r2SCAN predicts that cubic Ag3 Te4 V1 (P4̄3m) has a ΔE_f of -0.20 eV atom⁻¹.

r2SCAN gives Zr6CO5 (P4/mmm) a ΔE_f of -2.35 eV atom⁻¹.

HSE06 gives Sc2Pd2AgAu (Amm2) a density of states within about 0.4 eV of the Fermi energy of 0.445 states/eV per atom and a ΔH_mix relative to ScPdAg (I4mm) and ScPdAu (I4mm) of -6.437 meV per atom.

LDA predicts that tetragonal ordered ZrIn₀.₅Al₀.₅ (P4/mmm) (-0.5% equibiaxial strain in (100)) has a cell volume per atom of 19.3 Å3/atom.

SOGGA gives Mg2Zn4S5Te (P3) (remark: doubtful: it includes the strain energy of another functional's geometry) a ΔE_f of -0.87 eV atom⁻¹.

PBEsol gives orthorhombic C2 Ti1 W2 (Immm) a polycrystalline longitudinal sound velocity of 6.161 km/s, a polycrystalline transverse sound velocity of 3.525 km/s and an elastic Debye temperature θ_D of 515.9 K.

HSE06 predicts that tetragonal Ca1 Sn2 Y1 (P4/mmm) (remark: without LO-TO splitting) has a maximum zone-center phonon frequency (no LO-TO splitting) of 199 1/cm.

DSH gives rhombohedral Li2 Mg1 N2 Zn1 (R3m) a calculated direct band gap of 3.146 eV.

rVV10 gives monoclinic Ba1 Cl3 S3 Sr2 Tl3 (Cm) a ΔE_f of -1.75 eV atom⁻¹.

rSCAN gives hexagonal Ga3 Ge2 Ti3 Zn1 (P6̄2m) a density of states within about 0.2 eV of the Fermi energy of 0.546 states/eV per atom.

HSE06 predicts that rhombohedral Au1 H2 Li1 (R3̄m) (uniaxial [112̄0] strain of -3%) (remark: without LO-TO splitting) has a maximum zone-center phonon frequency (no LO-TO splitting) of 2035 1/cm.

LAK predicts that monoclinic As4 Ta1 Y4 Zr3 (C2/m) (remark: doubtful: it includes the strain energy of another functional's geometry) has a ΔH_mix relative to YZrAs (I4/mmm) and YTaAs (I4/mmm) of 12.25 meV per atom.

HSE06 predicts that tetragonal Fe1 Hg1 Pt2 (P4/mmm) has a calculated bandgap energy of 0.00 eV.

PBEsol gives MgHgTe2 (I-42d) (at 1 GPa) a min. optical phonon freq. at Γ (imag. as negative) of 22.55 1/cm.

LDA gives Ba2GaAl (R3m) a ΔE_f of -0.30 eV atom⁻¹.

MACE-MPA-0 (machine-learned potential) gives cubic Nb1 Rh1 (Pm3̄m) (remark: without LO-TO splitting) a maximum zone-center phonon frequency (no LO-TO splitting) of 46 1/cm.

mBJ predicts that monoclinic ordered Sn₀.₅Ge₀.₅Se₂ (C2/m) (remark: doubtful) has a CBM effective mass of 0.41 mₑ.

MACE-MPA-0+D3(BJ) (machine-learned potential) gives rhombohedral Na7 O6 Ta1 (R3) a G_H of 25.00 GPa, a polycrystalline Young's modulus (Hill) of 67.04 GPa, an elastic constant C11 of 103.4 GPa, an elastic constant C12 of 70.24 GPa, an elastic constant C13 of 46.92 GPa and an elastic constant C33 of 99.66 GPa.

BLYP gives Hf4PtCu (P4/mmm) (remark: doubtful: it includes the strain energy of another functional's geometry) a ΔE_f of -0.46 eV atom⁻¹.

r2SCAN predicts that monoclinic Ge2 O3 (P2₁/c) has a theoretical density of 5.870 g/cm^3, a mean nearest-neighbour distance of 1.895 Å, a lattice parameter along the a axis of 6.867 Å, a b-axis lattice constant of 4.890 Å, a length of lattice vector c of 7.137 Å and a conventional-cell β of 114.1 °.

rev-vdW-DF2 gives monoclinic ordered La₃As₁.₅P₀.₅ (Cm) (uniaxial [100] strain of +1.5%) a density of states within about 0.2 eV of the Fermi energy of 0.792 states/eV per atom, a strain energy of 1.094 meV per atom and a longitudinal stress in uniaxial tension (+) or compression (−) of 0.676 GPa.

vdW-DF3-opt1 predicts that tetragonal Ir2 Li1 Zr1 (P4/mmm) (lattice parameters set to ZrIr₂Zn values) (remark: doubtful) has an average band velocity magnitude at E_F of 4.546 10⁵ m/s.

PET-OMAD-S (machine-learned potential) gives monoclinic Hg2 Mg1 S5 Se1 Zn3 (Cm) a bulk elastic modulus of 63 GPa.

HSE06 predicts that orthorhombic Cr1 V5 (Cmmm) has a density of states within about 0.4 eV of the Fermi energy of 0.793 states/eV per atom.

PBEsol gives orthorhombic Hf1 Mo1 Ta1 W1 (Cmm2) a bulk resistivity at room temperature of 15.6 uOhm cm.

PET-OMat-S (machine-learned potential) predicts that tetragonal Al1 Ga2 La1 Mg1 (I4̄m2) has a G_H of 39.26 GPa, a polycrystalline Young's modulus (Hill) of 97.09 GPa, an elastic constant C11 of 106.7 GPa, an elastic constant C12 of 36.74 GPa, an elastic constant C13 of 42.72 GPa and an elastic constant C33 of 95.14 GPa.

r2SCAN gives orthorhombic ordered Sn₀.₅Ge₀.₄Si₀.₁ (Imm2) (remark: without LO-TO splitting) a maximum zone-center phonon frequency (no LO-TO splitting) of 345 1/cm.

PET-OMAD-S (machine-learned potential) predicts that Ti2Zn2InGa (P-6m2) has a cell volume per atom of 16.0 Å3/atom.

PBEsol gives orthorhombic C3 Hf1 Ti2 (Immm) a cell volume per atom of 10.7 Å3/atom.

HSE06 gives cubic Pd7 Ti1 (Fm3̄m) a calculated bandgap energy of 0.00 eV.

Measurements on unstrained ZrS (NaCl type, Fm-3m) find a band gap of 0 eV (a metal, no gap). r2SCAN predicts that WC-type ZrS (+1% equibiaxial strain in (101̄0)) has a calculated bandgap energy of 0.00 eV.

GAM predicts that orthorhombic Cs1 O1 (Cmce) (uniaxial [010] strain of +1.5%) has a strain energy of 0.437 meV per atom and a longitudinal stress in uniaxial tension (+) or compression (−) of 0.414 GPa.